Relaxed structures from a DFT study of interstitial B near the interface of SiO2 on Si(001) (model 2)

They can include metastable forms and reference structures, such as a clean host or a free molecule. Learned potentials proposed many of the starting structures, and made any amorphous part.

A periodic cell (BH6O84Si167, charge -1), relaxed in r2SCAN:
258
Lattice="12.1738 0 0 0 12.1738 0 0.0833 -0.0539 29.9199" pbc="T T T"
H 12.079 8.186 0.057
Si 9.035 6.952 0.243
Si 7.007 10.741 0.559
Si 4.103 5.242 0.685
O 7.812 7.915 0.707
Si 0.925 0.403 0.826
O 8.596 5.555 0.93
H 3.51 1.225 1.128
Si 10.055 2.999 1.106
O 3.869 6.799 1.053
Si 11.142 7.75 1.106
O 2.038 11.416 1.137
Si 4.895 1.755 1.225
Si 0.015 4.083 1.24
Si 10.9 11.635 1.262
O 2.987 9.098 1.874
Si 7.295 8.845 1.974
Si 6.137 0.056 2.219
Si 8.729 4.579 2.243
Si 1.131 2.324 2.307
Si 4.733 3.751 2.38
Si 3.538 7.649 2.41
Si 9.918 1.14 2.49
Si 12.049 6.063 2.467
Si 10.987 9.651 2.473
Si 2.51 10.559 2.45
Si 6.736 4.264 3.539
Si 5.577 7.995 3.516
Si 7.926 0.656 3.639
Si 9.028 9.186 3.629
Si 4.348 11.491 3.615
Si 2.955 2.995 3.686
Si 1.797 6.67 3.696
Si 10.27 5.452 3.823
Si 0.638 10.216 3.825
Si 11.646 1.803 3.882
Si 6.13 6.119 4.896
Si 3.683 1.157 4.977
Si 7.311 2.473 4.994
Si 2.394 4.835 5.045
Si 9.639 7.343 5.043
Si 4.94 9.711 5.016
Si 8.498 10.991 5.018
Si 0.058 12.098 5.13
Si 10.975 3.65 5.159
Si 1.228 8.421 5.16
Si 4.295 5.469 6.303
Si 1.906 0.554 6.417
Si 5.493 1.822 6.351
Si 9.118 3.026 6.426
Si 7.859 6.693 6.399
Si 11.507 7.878 6.421
Si 3.109 9.082 6.395
Si 6.715 10.347 6.395
Si 10.345 11.532 6.4
Si 0.623 4.268 6.479
Si 6.119 -0.001 7.721
Si 4.892 3.655 7.716
Si 3.689 7.261 7.737
Si 9.755 1.185 7.757
Si 1.264 2.397 7.759
Si 8.509 4.867 7.76
Si 12.149 6.085 7.809
Si 7.291 8.52 7.759
Si 10.95 9.717 7.769
Si 2.502 10.906 7.764
Si 7.939 0.564 9.099
Si 11.605 1.774 9.104
Si 3.077 3.033 9.11
Si 6.703 4.242 9.125
Si 10.327 5.46 9.145
Si 1.839 6.714 9.109
Si 5.48 7.898 9.118
Si 9.123 9.105 9.11
Si 0.639 10.319 9.093
Si 4.329 11.539 9.095
Si 3.709 1.175 10.442
Si 7.317 2.373 10.448
Si 10.959 3.596 10.444
Si 2.444 4.878 10.446
Si 6.128 6.097 10.476
Si 9.744 7.313 10.485
Si 1.236 8.532 10.499
Si 4.906 9.731 10.482
Si 8.546 10.926 10.476
Si 0.045 12.121 10.478
Si 1.915 0.523 11.808
Si 5.51 1.761 11.83
Si 9.143 2.949 11.796
Si 0.597 4.265 11.78
Si 4.284 5.488 11.793
Si 3.069 9.174 11.845
Si 6.741 10.298 11.842
Si 10.397 11.475 11.833
Si 7.936 6.742 11.862
Si 11.551 7.965 11.85
Si 1.321 2.41 13.029
Si 4.921 3.642 13.109
Si 8.528 4.818 13.065
Si 12.107 6.097 13.131
Si 3.717 7.338 13.138
Si 9.757 1.106 13.162
Si 6.058 12.08 13.208
Si 7.467 8.596 13.292
Si 10.926 9.716 13.336
Si 2.45 10.921 13.332
Si 11.738 1.662 14.322
Si 3.103 3.029 14.425
Si 1.814 6.726 14.354
Si 7.899 0.458 14.519
Si 6.734 4.271 14.455
Si 10.294 5.353 14.472
Si 5.562 7.973 14.496
Si 0.607 10.285 14.726
Si 4.298 11.496 14.717
Si 9.262 8.968 14.854
Si 11.158 3.49 15.551
Si 2.554 4.952 15.638
Si 7.441 2.413 15.684
Si 6.284 6.17 15.796
Si 3.709 1.308 15.892
Si 0.048 0.084 15.97
Si 1.1 8.284 15.959
Si 4.87 9.576 16.111
Si 8.541 10.941 16.071
Si 9.358 6.128 16.497
O 7.725 6.578 16.551
Si 9.456 2.614 16.871
Si 0.672 4.413 16.922
Si 4.184 6.038 16.979
Si 10.138 0.283 17.134
Si 5.623 2.055 17.086
Si 11.452 7.136 17.152
Si 1.867 0.866 17.305
Si 3.176 8.223 17.25
Si 6.772 10.025 17.534
O 0.086 5.778 17.663
B 9.276 4.423 17.796
O 5.458 3.434 17.95
O 5.914 0.907 18.182
H 2.279 11.899 18.167
Si 1.578 2.951 18.479
O 11.315 8.072 18.483
Si 4.362 4.42 18.629
O 2.992 8.515 18.871
O 3.041 3.528 18.952
Si 6.035 11.705 18.992
O 9.116 4.634 19.113
O 9.941 10.232 19.179
Si 10.52 11.74 19.309
O 8.828 7.929 19.424
Si 7.282 8.492 19.36
Si 10.255 8.694 19.508
O 6.28 7.211 19.589
O 4.58 11.387 19.654
O 0.689 2.968 19.843
O 12.078 11.734 19.829
O 4.973 4.952 20.04
O 8.046 2.343 20.144
O 7.074 12.019 20.212
Si 9.006 3.624 20.387
O 9.666 0.284 20.492
Si 2.931 8.32 20.474
H 7.088 9.348 20.561
Si 5.386 6.383 20.668
O 2.338 0.03 20.817
Si 8.181 0.848 20.806
O 10.444 3.044 20.794
O 1.436 7.908 20.934
O 10.986 8.688 20.943
O 4.036 7.234 20.984
Si 3.666 11.268 20.972
Si 11.992 2.81 21.176
O 3.246 9.729 21.188
Si 0.751 12.131 21.16
O 8.424 4.577 21.536
Si 12.185 7.916 21.695
O 0.162 1.342 21.757
O 11.694 6.38 21.786
O 6.246 6.018 22.012
H 8.028 0.93 22.265
O 0.143 3.87 22.341
O 0.616 11.008 22.296
O 4.547 11.696 22.254
Si 7.235 4.862 22.581
O 6.463 3.456 22.852
Si 11.922 5.303 22.953
O 0.095 8.637 23.158
Si 12.19 10.21 23.546
Si 4.564 -0.019 23.792
O 4.897 1.555 23.807
O 1.004 5.834 23.803
O 10.677 10.745 23.793
O 10.63 5.303 23.909
O 7.981 5.28 23.968
Si 6.02 2.634 24.177
O 3.106 11.872 24.431
Si 9.346 4.795 24.713
O 5.68 11.385 24.659
O 9.479 3.176 24.75
O 8.175 10.604 24.777
O 7.257 1.854 24.892
O 0.922 10.472 24.874
O 5.467 6.351 24.979
O 6.271 8.857 24.957
Si 9.69 11.084 25.028
O 3.128 5.182 25.059
O 9.6 0.527 25.234
O 5.376 3.718 25.177
Si 1.548 5.403 25.24
Si 6.696 10.363 25.361
Si 8.777 1.908 25.464
Si 2.341 10.949 25.503
O 0.855 3.98 25.645
Si 4.635 5.087 25.553
Si 5.999 7.578 25.888
O 3.264 9.682 25.913
O 9.307 5.429 26.208
O 10.283 10.18 26.232
O 1.231 6.62 26.26
O 2.842 2.461 26.523
O 7.365 7.192 26.661
O 0.389 1.553 26.848
Si 1.31 2.909 26.783
O 2.099 11.748 26.885
O 8.748 2.225 27.044
O 4.855 7.92 26.983
O 6.653 10.503 26.994
H 3.555 2.624 27.149
O 4.662 5.173 27.169
Si 8.265 6.014 27.302
Si 3.708 8.996 27.321
O 11.994 8.51 27.533
Si 1.064 7.436 27.646
Si 11.09 9.874 27.588
Si 0.862 0.226 27.687
O 7.268 4.806 27.75
O 11.963 11.21 27.879
O 2.408 8.292 27.977
O 5.403 2.91 28.081
O 1.135 3.694 28.167
Si 5.737 4.503 28.163
O 5.517 0.291 28.261
O 4.388 10.074 28.334
Si 5.821 10.859 28.371
O 9.245 0.148 28.516
Si 8.855 1.72 28.558
O 9.087 6.628 28.554
O 0.901 6.279 28.786
O 9.959 9.781 28.768
Si 5.846 1.674 29.049
O 1.259 0.74 29.173
O 7.436 1.843 29.318
Si 1.301 4.78 29.331
O 9.87 2.64 29.412
O 5.49 5.107 29.631
Si 9.363 11.088 29.604
O 2.875 4.714 29.771

A periodic cell (BH6O84Si167, net moment 1 μB), relaxed in r2SCAN:
258
Lattice="12.1738 0 0 0 12.1738 0 0.0833 -0.0539 29.9199" pbc="T T T"
H 12.126 8.184 0.058
Si 9.067 6.951 0.206
Si 7.016 10.745 0.539
Si 4.105 5.253 0.674
O 7.852 7.93 0.674
Si 0.936 0.4 0.812
O 8.612 5.571 0.921
H 3.533 1.233 1.119
Si 10.056 3.005 1.09
O 3.87 6.805 1.066
Si 11.165 7.757 1.091
Si 4.918 1.762 1.221
Si 0.018 4.097 1.227
O 2.047 11.421 1.154
Si 10.907 11.638 1.254
Si 7.316 8.845 1.946
O 2.989 9.104 1.895
Si 6.147 0.053 2.217
Si 8.735 4.594 2.231
Si 1.133 2.332 2.293
Si 4.737 3.761 2.372
Si 3.544 7.654 2.423
Si 9.921 1.146 2.48
Si 12.056 6.072 2.466
Si 10.997 9.655 2.469
Si 2.515 10.567 2.467
Si 6.739 4.28 3.533
Si 5.59 8.007 3.515
Si 7.93 0.663 3.638
Si 9.034 9.195 3.626
Si 4.355 11.502 3.624
Si 2.955 3.007 3.679
Si 1.797 6.68 3.709
Si 10.273 5.465 3.822
Si 0.637 10.225 3.838
Si 11.647 1.813 3.872
Si 6.135 6.132 4.9
Si 3.678 1.171 4.98
Si 7.312 2.486 4.988
Si 9.644 7.357 5.05
Si 4.943 9.721 5.027
Si 8.493 10.999 5.026
Si 2.396 4.842 5.052
Si 0.047 12.113 5.135
Si 10.975 3.66 5.154
Si 1.229 8.434 5.178
Si 5.49 1.843 6.349
Si 4.296 5.487 6.309
Si 1.893 0.572 6.422
Si 9.115 3.043 6.424
Si 7.862 6.709 6.409
Si 11.506 7.895 6.442
Si 3.11 9.1 6.418
Si 6.708 10.369 6.418
Si 10.334 11.55 6.414
Si 0.62 4.278 6.484
Si 6.1 0.033 7.742
Si 4.891 3.673 7.719
Si 9.739 1.21 7.769
Si 1.255 2.412 7.774
Si 8.51 4.88 7.77
Si 12.148 6.093 7.823
Si 3.691 7.273 7.757
Si 7.287 8.534 7.775
Si 10.943 9.739 7.79
Si 2.484 10.933 7.781
Si 7.919 0.609 9.122
Si 11.588 1.798 9.122
Si 3.073 3.061 9.114
Si 6.699 4.258 9.132
Si 1.838 6.721 9.128
Si 5.479 7.914 9.146
Si 9.115 9.123 9.131
Si 0.624 10.35 9.128
Si 4.292 11.602 9.12
Si 10.327 5.464 9.164
Si 0.03 -0.009 10.518
Si 3.674 1.24 10.497
Si 7.294 2.413 10.493
Si 10.951 3.608 10.485
Si 2.444 4.884 10.472
Si 6.122 6.095 10.501
Si 9.734 7.318 10.499
Si 1.226 8.542 10.509
Si 4.874 9.777 10.466
Si 8.531 10.96 10.479
Si 9.132 2.965 11.846
Si 0.607 4.258 11.816
Si 4.279 5.49 11.828
Si 3.05 9.225 11.839
Si 6.694 10.383 11.816
Si 1.864 0.632 11.883
Si 5.479 1.825 11.892
Si 7.943 6.713 11.885
Si 11.55 7.935 11.866
Si 10.364 11.521 11.857
Si 3.717 7.381 13.104
Si 9.718 1.126 13.23
Si 1.232 2.475 13.21
Si 4.881 3.681 13.23
Si 8.558 4.817 13.163
Si 12.132 6.072 13.162
Si 7.353 8.619 13.187
Si 6.041 12.135 13.245
Si 10.989 9.744 13.295
Si 2.444 10.999 13.306
Si 1.825 6.817 14.338
Si 11.58 1.779 14.511
Si 5.534 7.987 14.497
Si 7.862 0.504 14.599
Si 3.048 3.085 14.601
Si 6.749 4.283 14.552
Si 10.345 5.382 14.577
Si 9.13 9.195 14.651
Si 0.607 10.434 14.699
Si 4.27 11.534 14.719
Si 2.699 5.16 15.692
Si 7.315 2.411 15.844
Si 6.411 6.25 15.815
Si 9.434 7.166 15.809
Si 10.908 3.484 15.943
Si 1.23 8.489 15.876
Si 3.623 1.253 15.995
Si 12.144 0.121 16.074
Si 4.87 9.614 16.088
Si 8.471 10.959 16.162
O 7.919 6.718 16.423
Si 11.474 7.668 16.997
Si 0.894 5.09 17.149
Si 4.338 6.133 17.051
Si 5.514 1.951 17.206
Si 9.212 2.512 17.209
Si 10.066 0.208 17.298
B 0.144 3.406 17.283
Si 3.238 8.292 17.269
Si 1.863 0.621 17.423
Si 6.728 9.948 17.553
O 12.183 6.333 17.672
H 2.311 11.515 18.045
O 5.268 3.307 18.078
O 6.033 0.839 18.267
O 11.198 8.654 18.251
Si 1.406 2.646 18.536
O 8.986 3.327 18.639
Si 4.19 4.388 18.611
O 2.748 3.634 18.692
O 2.993 8.579 18.873
Si 6.018 11.604 19.048
O 8.845 7.793 19.265
Si 7.269 8.294 19.282
O 6.272 6.993 19.435
Si 10.168 8.713 19.487
O 9.637 10.22 19.534
Si 10.384 11.66 19.51
O 4.514 11.39 19.634
O 11.978 11.629 19.89
O 0.765 2.733 20.029
O 4.705 4.899 20.065
Si 8.907 3.198 20.253
O 7.054 11.713 20.296
Si 2.953 8.334 20.478
H 7.069 9.07 20.529
O 7.857 2.022 20.61
Si 5.344 6.292 20.597
O 9.627 0.206 20.75
O 2.264 -0.005 20.802
O 10.396 2.889 20.802
O 11.005 8.446 20.82
O 4.107 7.286 20.94
O 1.473 7.853 20.915
O 8.307 4.495 21.031
Si 3.619 11.276 20.974
Si 8.07 0.5 21.101
O 3.239 9.731 21.221
Si 0.693 12.024 21.204
Si 11.92 2.639 21.268
O 11.791 6.224 21.742
Si 12.209 7.78 21.655
O 12.219 1.169 21.882
O 6.265 5.91 21.881
O 4.515 11.757 22.221
Si 7.331 4.755 22.314
O 0.647 10.836 22.27
O 0.063 3.713 22.419
H 7.849 0.337 22.54
O 6.583 3.38 22.766
Si 11.999 5.202 22.964
O 12.211 8.511 23.116
Si 12.194 10.082 23.535
O 8.191 5.229 23.611
O 1.136 5.722 23.732
Si 4.563 0.001 23.775
O 4.935 1.567 23.802
O 10.697 10.664 23.777
O 10.771 5.32 23.992
Si 6.106 2.62 24.117
O 3.103 11.87 24.408
Si 9.397 4.784 24.608
O 5.683 11.375 24.607
O 9.528 3.165 24.69
O 7.323 1.821 24.849
O 0.956 10.359 24.838
O 8.189 10.633 24.768
O 3.224 5.169 25.033
O 5.574 6.353 24.953
O 6.311 8.867 24.956
Si 9.719 11.069 25.006
O 5.503 3.738 25.107
O 9.676 0.518 25.183
Si 1.641 5.368 25.207
Si 6.708 10.384 25.342
Si 8.844 1.894 25.419
Si 4.737 5.085 25.509
Si 2.354 10.909 25.465
O 0.956 3.953 25.644
Si 6.036 7.59 25.885
O 3.313 9.67 25.871
O 9.2 5.429 26.083
O 1.276 6.605 26.194
O 10.293 10.172 26.223
O 2.895 2.398 26.583
O 7.374 7.222 26.711
O 0.43 1.531 26.831
Si 1.366 2.878 26.792
O 2.094 11.694 26.85
O 8.816 2.213 27.002
O 4.862 7.9 26.954
O 6.65 10.54 26.973
O 4.729 5.163 27.125
H 3.617 2.643 27.172
Si 8.274 6.008 27.278
Si 3.722 8.982 27.288
O 12.002 8.486 27.491
Si 1.08 7.417 27.585
Si 11.105 9.854 27.572
Si 0.883 0.197 27.669
O 7.304 4.798 27.773
O 2.414 8.283 27.931
O 11.976 11.19 27.873
O 5.413 2.917 28.084
O 1.147 3.66 28.174
Si 5.766 4.506 28.161
O 5.485 0.292 28.267
O 4.396 10.055 28.314
Si 5.814 10.865 28.353
O 9.279 0.139 28.493
Si 8.884 1.711 28.521
O 9.146 6.592 28.518
O 0.904 6.261 28.726
O 9.978 9.765 28.76
Si 5.858 1.672 29.037
O 1.286 0.708 29.157
O 7.455 1.819 29.263
Si 1.305 4.779 29.307
O 9.876 2.638 29.4
O 5.49 5.126 29.618
Si 9.382 11.081 29.583
O 2.877 4.732 29.759

A periodic cell (BH6O84Si167, charge +1), relaxed in r2SCAN:
258
Lattice="12.1738 0 0 0 12.1738 0 0.0833 -0.0539 29.9199" pbc="T T T"
H 12.11 8.184 0.063
Si 9.06 6.949 0.218
Si 7.012 10.742 0.541
Si 4.106 5.246 0.669
O 7.841 7.929 0.675
Si 0.935 0.394 0.785
O 8.596 5.571 0.932
H 3.518 1.227 1.121
Si 10.056 3.004 1.087
O 3.859 6.796 1.065
Si 11.155 7.753 1.099
O 2.04 11.413 1.142
Si 4.904 1.756 1.217
Si 0.019 4.095 1.218
Si 10.903 11.634 1.239
Si 7.304 8.841 1.946
O 2.979 9.095 1.895
Si 6.138 0.05 2.213
Si 8.727 4.584 2.232
Si 1.128 2.323 2.279
Si 4.731 3.754 2.371
Si 3.533 7.645 2.42
Si 9.916 1.14 2.471
Si 12.048 6.063 2.466
Si 10.985 9.656 2.466
Si 2.505 10.56 2.457
Si 6.731 4.267 3.537
Si 5.58 7.996 3.514
Si 7.924 0.656 3.633
Si 9.024 9.187 3.624
Si 4.345 11.493 3.618
Si 2.946 2.998 3.673
Si 1.788 6.67 3.708
Si 10.265 5.453 3.823
Si 0.627 10.219 3.831
Si 11.642 1.804 3.862
Si 6.123 6.121 4.902
Si 3.667 1.16 4.976
Si 7.301 2.471 4.991
Si 9.631 7.346 5.047
Si 4.928 9.71 5.022
Si 8.481 10.991 5.022
Si 2.384 4.83 5.05
Si 0.037 12.104 5.128
Si 10.966 3.646 5.152
Si 1.213 8.425 5.171
Si 4.283 5.471 6.311
Si 1.882 0.561 6.417
Si 5.477 1.824 6.352
Si 9.105 3.03 6.424
Si 7.85 6.7 6.411
Si 11.492 7.882 6.437
Si 3.093 9.087 6.41
Si 6.694 10.356 6.412
Si 10.325 11.537 6.406
Si 0.609 4.264 6.484
Si 6.082 0.008 7.746
Si 4.876 3.653 7.721
Si 9.728 1.192 7.764
Si 1.242 2.395 7.773
Si 8.494 4.867 7.769
Si 12.135 6.081 7.82
Si 3.672 7.261 7.751
Si 7.271 8.527 7.777
Si 10.928 9.725 7.784
Si 2.467 10.917 7.773
Si 7.91 0.585 9.116
Si 11.575 1.777 9.119
Si 3.059 3.035 9.12
Si 6.682 4.241 9.133
Si 1.825 6.704 9.129
Si 5.456 7.906 9.142
Si 9.101 9.121 9.133
Si 0.61 10.329 9.118
Si 4.27 11.571 9.122
Si 10.313 5.453 9.16
Si 3.659 1.206 10.499
Si 7.284 2.385 10.482
Si 10.937 3.592 10.475
Si 2.432 4.864 10.472
Si 6.089 6.085 10.491
Si 9.715 7.31 10.492
Si 1.213 8.528 10.508
Si 4.844 9.751 10.485
Si 8.521 10.952 10.498
Si 12.19 12.136 10.511
Si 9.117 2.949 11.833
Si 0.592 4.234 11.808
Si 4.262 5.469 11.838
Si 6.668 10.378 11.82
Si 1.848 0.576 11.88
Si 5.475 1.789 11.88
Si 7.908 6.714 11.86
Si 11.532 7.931 11.854
Si 3.025 9.177 11.875
Si 10.362 11.523 11.88
Si 8.498 4.807 13.115
Si 12.102 6.06 13.137
Si 1.238 2.434 13.178
Si 4.894 3.645 13.205
Si 3.66 7.323 13.158
Si 7.295 8.6 13.178
Si 9.729 1.143 13.255
Si 10.972 9.724 13.308
Si 2.434 10.958 13.34
Si 6.039 12.124 13.268
Si 1.769 6.707 14.399
Si 11.611 1.805 14.538
Si 3.073 3.017 14.54
Si 10.277 5.398 14.498
Si 5.49 7.956 14.514
Si 7.874 0.515 14.612
Si 6.739 4.254 14.551
Si 9.069 9.211 14.626
Si 0.592 10.383 14.742
Si 4.271 11.504 14.748
Si 2.546 4.976 15.731
Si 9.304 7.14 15.722
Si 6.317 6.197 15.814
Si 7.426 2.436 15.869
Si 10.969 3.616 15.897
Si 1.2 8.394 15.932
Si 3.685 1.26 16.002
Si 12.144 0.115 16.091
Si 4.854 9.578 16.115
Si 8.468 10.97 16.164
O 7.838 6.688 16.41
Si 11.232 7.884 16.906
Si 0.775 4.165 17.032
Si 4.214 6.018 17.073
Si 5.6 1.992 17.216
Si 10.092 0.173 17.344
Si 9.35 2.548 17.266
Si 3.225 8.229 17.308
Si 1.879 0.67 17.414
Si 6.733 9.965 17.55
O 10.838 9.137 17.891
O 5.386 3.362 18.076
B 11.931 6.446 18.055
H 2.276 11.606 18.135
O 6.062 0.868 18.282
O 0.36 5.386 18.313
Si 1.612 2.697 18.609
O 9.126 3.36 18.697
Si 4.301 4.364 18.739
O 2.991 8.542 18.904
O 2.985 3.46 19.078
Si 6.076 11.628 19.053
O 8.913 7.91 19.258
Si 7.322 8.358 19.285
O 6.395 7.016 19.431
Si 10.229 8.847 19.374
Si 10.462 11.73 19.591
O 4.585 11.386 19.652
O 0.551 2.818 19.83
O 9.817 10.275 19.937
O 12.071 11.784 19.876
O 4.884 4.947 20.129
Si 8.926 3.268 20.312
O 11.417 8.241 20.252
O 7.16 11.754 20.258
Si 3.044 8.335 20.517
H 7.104 9.128 20.532
O 7.845 2.105 20.616
Si 5.487 6.362 20.633
O 9.692 0.41 20.724
O 2.363 0.087 20.803
O 4.275 7.383 20.948
O 10.377 3.011 20.981
O 8.294 4.575 21.031
O 1.657 7.705 21.039
Si 3.678 11.304 20.986
Si 8.114 0.585 21.091
Si 0.789 -0.028 21.198
Si 11.943 2.749 21.249
O 3.21 9.777 21.201
Si 0.118 7.756 21.525
O 11.739 6.264 21.745
O 0.171 1.307 21.856
O 6.362 6.028 21.951
O 4.589 11.732 22.235
O 0.242 3.824 22.337
O 0.687 10.965 22.256
Si 7.366 4.813 22.358
H 7.898 0.384 22.524
O 6.581 3.449 22.777
O 12.072 8.634 22.87
Si 12.043 5.256 22.963
Si 12.184 10.149 23.455
O 8.248 5.238 23.648
O 1.145 5.837 23.742
O 10.708 10.75 23.75
Si 4.59 0.008 23.787
O 4.951 1.579 23.774
O 10.822 5.27 23.996
Si 6.106 2.647 24.112
O 3.114 11.859 24.375
Si 9.447 4.777 24.643
O 5.699 11.404 24.649
O 9.559 3.161 24.731
O 8.203 10.641 24.749
O 7.332 1.848 24.823
O 0.982 10.291 24.751
O 3.238 5.217 25.018
O 5.607 6.355 24.962
O 6.321 8.881 24.95
Si 9.727 11.086 25.002
O 5.484 3.74 25.114
O 9.669 0.526 25.221
Si 1.657 5.415 25.206
Si 6.73 10.392 25.35
Si 8.836 1.903 25.441
Si 2.35 10.887 25.418
Si 4.743 5.103 25.513
O 0.979 3.984 25.606
Si 6.06 7.602 25.885
O 3.316 9.664 25.855
O 9.251 5.442 26.107
O 1.288 6.627 26.216
O 10.316 10.153 26.183
O 2.896 2.411 26.574
O 7.408 7.242 26.7
O 0.432 1.561 26.811
Si 1.37 2.907 26.767
O 2.046 11.686 26.785
O 8.764 2.221 27.02
O 4.883 7.912 26.951
O 6.69 10.536 26.981
O 4.723 5.171 27.13
H 3.621 2.673 27.152
Si 8.293 6.022 27.28
Si 3.738 8.994 27.278
O 12.021 8.511 27.505
Si 0.871 0.214 27.635
Si 1.096 7.441 27.606
Si 11.104 9.867 27.558
O 7.305 4.819 27.756
O 11.944 11.225 27.848
O 2.435 8.303 27.938
O 5.428 2.925 28.08
O 1.14 3.701 28.14
Si 5.772 4.517 28.158
O 5.521 0.303 28.254
O 4.408 10.081 28.289
Si 5.834 10.873 28.347
O 9.253 0.145 28.495
Si 8.867 1.718 28.537
O 9.152 6.595 28.532
O 0.923 6.287 28.749
O 9.966 9.775 28.733
Si 5.862 1.682 29.04
O 1.295 0.698 29.129
O 7.453 1.841 29.306
Si 1.311 4.79 29.3
O 9.882 2.638 29.396
O 5.496 5.128 29.62
Si 9.372 11.08 29.574
O 2.882 4.717 29.753
